Simulation summary

Task: estimate the PET-OMat-S+D3(BJ) (machine-learned potential) result for CdZn<sub>5</sub>Te<sub>6</sub> (No. 160).
Answer: energy of formation -0.37 eV/atom

Task: estimate the DFT-PBEsol result for ordered In<sub>0.2</sub>Ga<sub>0.8</sub>P<sub>0.4</sub>As<sub>0.6</sub> (No. 160).
Answer: energy of formation -0.30 eV/atom

Q: What does WC give for ordered Ba<sub>0.5</sub>Sr<sub>1.5</sub>MgAs<sub>2</sub> (No. 8) (remark: doubtful: it includes the strain energy of another functional's geometry)?
A: The energy of formation is -1.06 eV/atom.

Q: What does PET-MAD-S 1.6+D3(BJ) (machine-learned potential) give for Mg2SeTe (R-3m)?
A: The energy of formation is -1.23 eV/atom.

Task: estimate the DFT-PBEsol result for ScTaB4 (Immm).
Answer: energy of formation -0.97 eV/atom

Q: What does SevenNet-l3i5 (machine-learned potential) give for InMnVBr<sub>6</sub> (No. 149)?
A: The energy of formation is -0.92 eV/atom.

Q: What does DFT-PBEsol give for Pb<sub>5</sub>Sn<sub>3</sub>Se<sub>8</sub> (No. 166)?
A: The energy of formation is -0.50 eV/atom.

Q: What does DFT (LDA) give for Pb<sub>2</sub>SO (No. 26) (remark: doubtful: it includes the strain energy of another functional's geometry)?
A: The energy of formation is -0.76 eV/atom.

Task: estimate the hybrid DFT (HSE06) result for Hf2Pd3Ag (P4mm) (remark: doubtful: it includes the strain energy of another functional's geometry).
Answer: energy of formation -0.79 eV/atom

Q: What does TM give for YCu<sub>4</sub>Ga<sub>2</sub> (No. 139) (remark: doubtful: it includes the strain energy of another functional's geometry)?
A: The energy of formation is -0.30 eV/atom.

Q: What does hybrid DFT (HSE06) give for Rb<sub>2</sub>MgCl<sub>2</sub>Br<sub>2</sub> (No. 139)?
A: The energy of formation is -1.97 eV/atom.

Q: What does MACE-MPA-0 (machine-learned potential) give for BaMgAsBr (P4/nmm)?
A: The energy of formation is -1.35 eV/atom.

Q: What does PET-OMat-S (machine-learned potential) give for Mn5Sn (Cmmm)?
A: The energy of formation is 0.07 eV/atom.

Task: estimate the DFT-PBEsol result for Cs<sub>2</sub>AuBr (No. 160).
Answer: energy of formation -1.00 eV/atom

Task: estimate the DFT (r2SCAN) result for Cs<sub>2</sub>TaSCl<sub>5</sub> (No. 107).
Answer: energy of formation -1.92 eV/atom

Q: What does DFT-PBEsol give for BaMgNF (No. 129)?
A: The energy of formation is -1.83 eV/atom.

Task: estimate the DFT-PBEsol result for Ca2MgSnN (P4/mmm).
Answer: energy of formation -0.78 eV/atom

Task: estimate the OFR2 result for TaTi3CN (Cm) (remark: doubtful: it includes the strain energy of another functional's geometry).
Answer: energy of formation -1.02 eV/atom

Task: estimate the DFT-PBEsol result for YGa<sub>4</sub>N<sub>5</sub> (No. 87).
Answer: energy of formation -0.44 eV/atom

Task: estimate the DFT (r2SCAN) result for LiSrBi (No. 129).
Answer: energy of formation -1.01 eV/atom

Q: What does DFT-PBEsol give for Sc<sub>2</sub>InYN<sub>4</sub> (No. 99)?
A: The energy of formation is -1.44 eV/atom.

Task: estimate the DFT-PBEsol result for ZrTi<sub>2</sub>S<sub>2</sub>Se<sub>4</sub> (No. 5) (remark: doubtful: it includes the strain energy of another functional's geometry).
Answer: energy of formation -1.29 eV/atom

Task: estimate the PET-OMAD-S+D3(BJ) (machine-learned potential) result for ordered Ba<sub>0.5</sub>Ca<sub>0.5</sub>Ag<sub>2</sub>S<sub>2</sub> (No. 12).
Answer: energy of formation -0.95 eV/atom

Q: What does hybrid DFT (HSE06) give for LiTiPtGa (No. 216) (remark: doubtful: it includes the strain energy of another functional's geometry)?
A: The energy of formation is -0.92 eV/atom.

Q: What does RPA@r2SCAN give for LiIrO<sub>2</sub> (No. 166)?
A: The energy of formation is -1.18 eV/atom.

Task: estimate the DFT (LDA) result for Sc<sub>4</sub>AsP<sub>2</sub>Te (No. 65) (remark: doubtful: it includes the strain energy of another functional's geometry).
Answer: energy of formation -1.46 eV/atom

Q: What does DFT (LDA) give for Na2V2Br5Cl (Amm2) (remark: not the ground state; doubtful: it includes the strain energy of another functional's geometry)?
A: The energy of formation is -1.28 eV/atom.

Q: What does PET-OMAD-S (machine-learned potential) give for MgMoCu<sub>2</sub> (No. 123)?
A: The energy of formation is 0.14 eV/atom.

Q: What does DFT-PBEsol give for BaWN<sub>3</sub> (No. 12)?
A: The energy of formation is -0.73 eV/atom.

Task: estimate the DFT-PBEsol result for W2CSi (Pmm2).
Answer: energy of formation 0.06 eV/atom

Task: estimate the DFT (r2SCAN) result for Ba<sub>2</sub>Ac<sub>2</sub>O<sub>4</sub>IBr (Amm2).
Answer: energy of formation -3.13 eV/atom

Q: What does DFT (r2SCAN) give for ordered NaRbS<sub>0.5</sub>Se<sub>0.5</sub> (No. 99)?
A: The energy of formation is -1.00 eV/atom.